First-principles data

Task: estimate the rev-vdW-DF2 result for an ordered monolayer of the alcohol C10H5F17O (R-OH → RO* + H*, R = 1H,1H,2H,2H-perfluorodecyl, H* on a surface anion) on bare wurtzite ZnO(10-10) (2.39 molecules per nm², 2 per cell) (remark: this kind of calculation missed its lab check; such changes were mostly too negative; protons moved, so the layer isn't quite the equation's product).
Answer: change in work function on coating (the step in the vacuum level, with no band bending) 0.02 eV

Task: estimate the optB88-vdW on rev-vdW-DF2 geometries result for an ordered monolayer of the alkene C8H7F9 (Ge-H* + R-CH=CH2 → Ge-CH2CH2R*, R = 1H,1H,2H,2H-perfluorohexyl) on H–Ge(100)-2×1 (two H per dimer, one on each Ge) (3.13 molecules per nm², 2 per cell) (remark: this kind of calculation missed its lab check; such changes were mostly too negative).
Answer: change in work function on coating (the step in the vacuum level, with no band bending) 0.07 eV

Task: estimate the rev-vdW-DF2 result for an ordered monolayer of the carboxylic acid C7HF5O2 (R-COOH → RCOO* + H*, R = pentafluorophenyl, H* on a surface anion) on clean Cu₂O(111) surface (2.15 molecules per nm², 2 per cell) (remark: this kind of calculation missed its lab check; such changes were mostly too negative; a non-stoichiometric surface may be more stable; protons moved, so the layer isn't quite the equation's product; includes a rearrangement of the surface).
Answer: change in work function on coating (the step in the vacuum level, with no band bending) 0.14 eV

Q: What does r2SCAN+rVV10 on rev-vdW-DF2 geometries give for an ordered monolayer of the aminosilane C8H21NSi (O-H* + R-SiMe2(NMe2) → O-SiMe2R* + HNMe2, R = butyl) on Si(111), with one OH on each top Si atom (2.23 molecules per nm², 2 per cell) (remark: this kind of calculation missed its lab check; such changes were mostly too negative)?
A: The change in work function on coating (the step in the vacuum level, with no band bending) is -0.13 eV.

Q: What does r2SCAN+rVV10 on rev-vdW-DF2 geometries give for an ordered monolayer of the aminosilane C15H36N2Si (O-H* + R-SiMe2(NMe2) → O-SiMe2R* + HNMe2, R = 11-aminoundecyl) on 4H-SiC(0001), with one OH on each top Si atom (2.44 molecules per nm², 1 per cell) (remark: this kind of calculation missed its lab check; on the hexagonally stacked one of this polytype's two terraces; such changes were mostly too negative; the uncoated slab has two close forms, which differ in work function)?
A: The change in work function on coating (the step in the vacuum level, with no band bending) is 0.61 eV.

Task: estimate the BEEF-vdW on rev-vdW-DF2 geometries result for an ordered monolayer of the carboxylic acid C7H5F9O2 (R-COOH → RCOO* + H*, R = 1H,1H,2H,2H-perfluorohexyl, H* on a surface anion) on alpha-phase Al₂O₃ with a clean exposed (0001) plane (2.04 molecules per nm², 2 per cell) (remark: this kind of calculation missed its lab check; such changes were mostly too negative; includes a rearrangement of the surface; a surface atom has sunk, which raises the work function, and another form may be as low).
Answer: change in work function on coating (the step in the vacuum level, with no band bending) -0.26 eV

Q: What does r2SCAN+rVV10 on rev-vdW-DF2 geometries give for an ordered monolayer of the alcohol C18H38O (R-OH → RO* + ½ H2, R = octadecyl) on adsorbate-free Pt(111) surface (5 molecules per nm², 1 per cell) (remark: this kind of calculation missed its lab check; such changes were mostly too negative)?
A: The change in work function on coating is -1.26 eV.

Q: What does BEEF-vdW on rev-vdW-DF2 geometries give for an ordered monolayer of the phosphonic acid C7H9O3P (R-PO(OH)2 → RPO3H* + ½ H2, R = benzyl) on adsorbate-free Mo(110) surface (4.09 molecules per nm², 2 per cell) (remark: this kind of calculation missed its lab check; such changes were mostly too negative)?
A: The change in work function on coating is -1.66 eV.

Q: What does BEEF-vdW on rev-vdW-DF2 geometries give for an ordered monolayer of the thiol C12H23F3S (R-SH → RS* + ½ H2, R = 12,12,12-trifluorododecyl) on adsorbate-free Rh(111) surface (4.02 molecules per nm², 1 per cell) (remark: this kind of calculation missed its lab check; such changes were mostly too negative)?
A: The change in work function on coating is -0.21 eV.

Q: What does rev-vdW-DF2 give for an ordered monolayer of the phosphonic acid C12H11O3P (R-PO(OH)2 → RPO3H* + H*, R = biphenyl-4-yl, H* on a surface anion) on clean GaN(101̄0) surface (2.43 molecules per nm², 2 per cell) (remark: this kind of calculation missed its lab check; such changes were mostly too negative; protons moved, so the layer isn't quite the equation's product)?
A: The change in work function on coating (the step in the vacuum level, with no band bending) is 1.10 eV.

Task: estimate the r2SCAN+rVV10 on rev-vdW-DF2 geometries result for an ordered monolayer of the carboxylic acid C19H38O2 (R-COOH → RCOO* + ½ H2, R = octadecyl) on clean NiAl(110) surface (3.46 molecules per nm², 2 per cell) (remark: this kind of calculation missed its lab check; such changes were mostly too negative).
Answer: change in work function on coating -1.71 eV

Task: estimate the BEEF-vdW on rev-vdW-DF2 geometries result for an ordered monolayer of the carboxylic acid C11H5F17O2 (R-COOH → RCOO* + H*, R = 1H,1H,2H,2H-perfluorodecyl, H* on a surface anion) on bare tetragonal SrTiO3(001), SrO-ended (1.65 molecules per nm², 1 per cell) (remark: this kind of calculation missed its lab check; such changes were mostly too negative).
Answer: change in work function on coating (the step in the vacuum level, with no band bending) 1.26 eV

Task: estimate the BEEF-vdW on rev-vdW-DF2 geometries result for an ordered monolayer of the thiol C18H38S (R-SH → RS* + ½ H2, R = octadecyl) on adsorbate-free W(110) surface (4.04 molecules per nm², 2 per cell) (remark: this kind of calculation missed its lab check; such changes were mostly too negative).
Answer: change in work function on coating -2.08 eV

Task: estimate the optB88-vdW on rev-vdW-DF2 geometries result for an ordered monolayer of the aminosilane C8H21NSi (O-H* + R-SiMe2(NMe2) → O-SiMe2R* + HNMe2, R = butyl) on hydroxylated rutile SnO2(110), with 4.7 terminal OH and 4.7 bridging OH per nm² (2.33 molecules per nm², 1 per cell) (remark: this kind of calculation missed its lab check; sensitive to the slab's thickness; such changes were mostly too negative).
Answer: change in work function on coating (the step in the vacuum level, with no band bending) -0.18 eV

Q: What does optB88-vdW on rev-vdW-DF2 geometries give for an ordered monolayer of the carboxylic acid C9H18O2 (R-COOH → RCOO* + H*, R = octyl, H* on a surface anion) on clean AlN(101̄0) surface (2.59 molecules per nm², 2 per cell) (remark: this kind of calculation missed its lab check; such changes were mostly too negative)?
A: The change in work function on coating (the step in the vacuum level, with no band bending) is -1.50 eV.

Q: What does r2SCAN+rVV10 on rev-vdW-DF2 geometries give for an ordered monolayer of the carboxylic acid C9H18O2 (R-COOH → RCOO* + ½ H2, R = octyl) on bare (0001) surface of θ-TaN ending in an Ta layer (3.84 molecules per nm², 2 per cell) (remark: this kind of calculation missed its lab check; such changes were mostly too negative; a carboxylate has bent over, and binds through its carbon too)?
A: The change in work function on coating is -2.57 eV.

Q: What does r2SCAN+rVV10 on rev-vdW-DF2 geometries give for an ordered monolayer of the thiol C11H25NS (R-SH → RS* + ½ H2, R = 11-aminoundecyl) on adsorbate-free Ag(111) surface (4.63 molecules per nm², 1 per cell) (remark: this kind of calculation missed its lab check; without the metal adatoms that real thiolates bind; such changes were mostly too negative)?
A: The change in work function on coating is -0.98 eV.

Task: estimate the rev-vdW-DF2 result for an ordered monolayer of the phosphonic acid C2H7O3P (R-PO(OH)2 → RPO3H* + ½ H2, R = ethyl) on adsorbate-free Ir(111) surface (4.49 molecules per nm², 2 per cell) (remark: this kind of calculation missed its lab check; such changes were mostly too negative).
Answer: change in work function on coating -2.44 eV

Task: estimate the optB88-vdW on rev-vdW-DF2 geometries result for an ordered monolayer of the thiol C12H23F3S (R-SH → RS* + ½ H2, R = 12,12,12-trifluorododecyl) on clean TiN(100) surface (4.48 molecules per nm², 2 per cell) (remark: this kind of calculation missed its lab check; such changes were mostly too negative; noisy by about 0.05 eV).
Answer: change in work function on coating 2.81 eV

Task: estimate the rev-vdW-DF2 result for an ordered monolayer of the amine C6H7N (R-NH2 → RNH2*, R = phenyl) on uncoated rutile-phase GeO₂(110) (3.74 molecules per nm², 2 per cell) (remark: this kind of calculation missed its lab check; sensitive to the slab's thickness; such changes were mostly too negative; not every molecule is bonded to the surface).
Answer: change in work function on coating (the step in the vacuum level, with no band bending) -2.84 eV

Q: What does optB88-vdW on rev-vdW-DF2 geometries give for an ordered monolayer of the amine C6H7N (R-NH2 → RNH2*, R = phenyl) on bare Cu(100) (3.94 molecules per nm², 2 per cell) (remark: this kind of calculation missed its lab check; such changes were mostly too negative; noisy by about 0.05 eV; not every molecule is bonded to the surface)?
A: The change in work function on coating is -1.13 eV.

Task: estimate the rev-vdW-DF2 result for an ordered monolayer of the thiol C6HF5S (R-SH → RS* + H*, R = pentafluorophenyl, H* on a surface anion) on bare monoclinic HfO2(001) (2.53 molecules per nm², 2 per cell) (remark: this kind of calculation missed its lab check; such changes were mostly too negative; the surface may rebuild to a lower form; includes a rearrangement of the surface).
Answer: change in work function on coating (the step in the vacuum level, with no band bending) 0.56 eV

Task: estimate the BEEF-vdW on rev-vdW-DF2 geometries result for an ordered monolayer of the carboxylic acid C11H5F17O2 (R-COOH → RCOO* + H*, R = 1H,1H,2H,2H-perfluorodecyl, H* on a surface anion) on bare monoclinic ZrO2(001) (1.86 molecules per nm², 1 per cell) (remark: this kind of calculation missed its lab check; such changes were mostly too negative; the surface may rebuild to a lower form; includes a rearrangement of the surface).
Answer: change in work function on coating (the step in the vacuum level, with no band bending) -0.44 eV

Task: estimate the r2SCAN+rVV10 on rev-vdW-DF2 geometries result for an ordered monolayer of the thiol C7H8S (R-SH → RS* + H*, R = benzyl, H* on a surface anion) on clean (101) facet of anatase-phase TiO₂ (5.17 molecules per nm², 2 per cell) (remark: this kind of calculation missed its lab check; such changes were mostly too negative; protons moved, so the layer isn't quite the equation's product).
Answer: change in work function on coating (the step in the vacuum level, with no band bending) -1.18 eV

Task: estimate the r2SCAN+rVV10 on rev-vdW-DF2 geometries result for an ordered monolayer of the thiol C4H10S (R-SH → RS* + ½ H2, R = butyl) on adsorbate-free Re(0001) surface (3.81 molecules per nm², 1 per cell) (remark: this kind of calculation missed its lab check; such changes were mostly too negative).
Answer: change in work function on coating -2.21 eV

Q: What does r2SCAN+rVV10 on rev-vdW-DF2 geometries give for an ordered monolayer of the thiol C6H6S (R-SH → RS* + ½ H2, R = phenyl) on bare Al(111) (4.84 molecules per nm², 2 per cell) (remark: this kind of calculation missed its lab check; such changes were mostly too negative; a thicker slab binds a little more weakly)?
A: The change in work function on coating is -0.91 eV.

Q: What does r2SCAN+rVV10 on rev-vdW-DF2 geometries give for an ordered monolayer of the carboxylic acid C19H38O2 (R-COOH → RCOO* + ½ H2, R = octadecyl) on clean RuAl(110) surface (5.32 molecules per nm², 2 per cell) (remark: this kind of calculation missed its lab check; r2SCAN+rVV10's magnetism here may be an artefact; such changes were mostly too negative)?
A: The change in work function on coating is -1.65 eV.

Task: estimate the r2SCAN+rVV10 on rev-vdW-DF2 geometries result for an ordered monolayer of the thiol C11H22S (R-SH → RS* + ½ H2, R = undec-10-enyl) on adsorbate-free Ta(110) surface (5.21 molecules per nm², 2 per cell) (remark: this kind of calculation missed its lab check; such changes were mostly too negative).
Answer: change in work function on coating -2.39 eV

Q: What does r2SCAN+rVV10 on rev-vdW-DF2 geometries give for an ordered monolayer of the amine C12H27N (R-NH2 → RNH2*, R = dodecyl) on clean RuO₂(110) surface (2.55 molecules per nm², 1 per cell) (remark: this kind of calculation missed its lab check; r2SCAN+rVV10's magnetism here may be an artefact; such changes were mostly too negative; without spin, though the layer may be magnetic)?
A: The change in work function on coating is -1.77 eV.

Q: What does optB88-vdW on rev-vdW-DF2 geometries give for an ordered monolayer of the alkyne C6H10 (R-C≡CH → RCC* + ½ H2, R = butyl) on bare Au(111) (4.58 molecules per nm², 1 per cell) (remark: this kind of calculation missed its lab check; such changes were mostly too negative; noisy by about 0.05 eV; without the herringbone reconstruction)?
A: The change in work function on coating is -2.13 eV.

Q: What does rev-vdW-DF2 give for an ordered monolayer of the carboxylic acid C7H6O2 (R-COOH → RCOO* + ½ H2, R = phenyl) on adsorbate-free Nb(110) surface (3.72 molecules per nm², 2 per cell) (remark: this kind of calculation missed its lab check; such changes were mostly too negative; a carboxylate has bent over, and binds through its carbon too)?
A: The change in work function on coating is -1.13 eV.

Task: estimate the optB88-vdW on rev-vdW-DF2 geometries result for an ordered monolayer of the thiol C4H10S (R-SH → RS* + H*, R = butyl, H* on a surface anion) on bare β-Ga₂O₃(010) (1.46 molecules per nm², 1 per cell) (remark: this kind of calculation missed its lab check; such changes were mostly too negative).
Answer: change in work function on coating (the step in the vacuum level, with no band bending) -1.51 eV